Simulation summary

[RPBE] Cs3Rb5O4 (space group R3m) (remark: doubtful: it includes the strain energy of another functional's geometry): energy relative to the Cm order with 58% unlike pairs = 0.352 meV/atom
[PBEsol+D3(BJ)] ordered HfSe0.75S1.25 (space group P3m1): energy relative to the Cm order with 58% unlike pairs = -1.791 meV/atom
[PBEsol] Mg2Zn2S3Se (space group P1), Cm order with 50% unlike pairs (remark: doubtful: it includes the strain energy of another functional's geometry): energy relative to the Cm order with 58% unlike pairs = -0.393 meV/atom